Formula  System  Functional  Remark  log10[uptake rate on Ru(10-10) / uptake rate on SiO<sub>2</sub>] at 150 °C  log10[uptake rate on Ru(10-10) / uptake rate on SiO<sub>2</sub>] at 250 °C  log10[uptake rate on Ru(10-10) / uptake rate on SiO<sub>2</sub>] at 350 °C
clean Ru(10-10) vs. amorphous SiO<sub>2</sub> with 4.1 OH/nm²  initial uptake of HfCl4 with no inhibitor, precursor gas at 10 Pa  transition-state theory on optB88-vdW//r2SCAN+rVV10 (no better than guessing on published processes)  r2SCAN+rVV10 missed its lab check on sticking probabilities; first steps on ideal surfaces, not a film's selectivity; one patch of a glass that a learned potential made; the slab has a lower form; this approach missed its lab check on selectivity; uptake on Ru(10-10) may be too high  0.0  0.0  0.1